Compound	System	Theory	Remark	Result
the reaction BH3* → BH2* + H* on Rh(111) precovered with 1.9 acac per nm²	1.57 nm² cell, acac: acetylacetonate	rev-vdW-DF2	this method missed its lab check on clean surfaces' barriers	Ea from the adsorbed reactant 0.09 eV; reverse reaction barrier with respect to separately adsorbed products 0.18 eV
Cu(hfac)(cod)* → Cu(cyclo[CH₂CH₂CHCHCH₂CHCHCH])(hfac)* + H* on Al-terminated θ-CuAl₂(001) at 3.8 CH₃ per nm² precoverage	1.83 nm² cell, cod: 1,5-cyclooctadiene, hfac: hexafluoroacetylacetonate	optB88-vdW//rev-vdW-DF2	the same calculation in rev-vdW-DF2 missed its lab check on clean surfaces' barriers; the surface itself rearranges; a bond is so stretched that an adsorbate may be little more than its pieces; an adsorbed state may be short-lived; it may split as it lands; the search may have missed a lower arrangement of the layer	Ea from the adsorbed reactant 1.76 eV
decomposition of adsorbed Hf(NH)Br to adsorbed HfBr and adsorbed NH on Hf/N-terminated HfN(100)	-	rev-vdW-DF2	this method missed its lab check	Ea from the adsorbed reactant 2.75 eV
step H₂O* → OH* + H* on DMBD-precovered Ru(0001) (1.3 DMBD/nm²)	1.59 nm² cell, dmbd: 2,3-dimethylbutadiene	rev-vdW-DF2	this method missed its lab check on clean surfaces' barriers	Ea from the adsorbed reactant 0.67 eV; reverse reaction barrier with respect to separately adsorbed products 1.13 eV
SiHCl₃* → SiCl₃* + H* on Mo-precovered, Si-terminated tetragonal MoSi₂(112) (19.4 Mo/nm²)	periodic surface cell of 1.24 square nanometres	r²SCAN+rVV10//rev-vdW-DF2	the same calculation in rev-vdW-DF2 missed its lab check on clean surfaces' barriers; an adsorbed state may be short-lived; it may split as it lands; the path may rise further; only an estimate, as no saddle converged; further bonds break past the saddle	Ea from the adsorbed reactant 0.23 eV
AlH₂(CH₂CHCH₂)(ads) → AlH(CH₂CHCH₂)(ads) + H(ads) on Al-terminated Ni₂Al₃(101̄1)	-	rev-vdW-DF2	this method missed its lab check; the barrier may be too low, as DFT didn't follow the whole path	Ea from the adsorbed reactant 0.57 eV; transition-state energy relative to the gas-phase reactant -2.09 eV
reaction Ti(N(CH3)2)3(Cp)* → Ti(N(CH3)2)3* + (Cp)* on Si-terminated C54-TiSi2(111) precovered with 3.3 N(CH3)2 per nm²	periodic surface cell of 1.82 square nanometres	RPBE//rev-vdW-DF2	the reactant is unbound in this method, so this means little	Ea from the adsorbed reactant 3.86 eV
surface reaction SiH₃CH₃_ad → SiH₂CH₃_ad + H_ad on Si-terminated NiSi₂(111) in the presence of 9.5 coadsorbed Cl per nm²	periodic surface cell of 1.15 square nanometres	optB88-vdW//rev-vdW-DF2	the same calculation in rev-vdW-DF2 missed its lab check on clean surfaces' barriers; the surface itself rearranges; the layer rearranges into a higher form than its reference, and a lower one may exist	Ea from the adsorbed reactant 1.77 eV; reverse reaction barrier with respect to separately adsorbed products 1.11 eV; transition-state energy relative to the gas-phase reactant 1.44 eV